Calculated properties

| Crystal | Symmetry | System | Functional | Remark | Result |
|---|---|---|---|---|---|
| Mg4Ge4Te3SSe4 | P1 | - | r2SCAN | doubtful | directional harmonic mean hole mass ⟨1/mh*⟩⁻¹ 0.824 m0 |
| Al4ZnAs4S | R3m | (0001)-plane biaxial strain: -3.6% | LDA | - | calculated band gap 0.98 eV |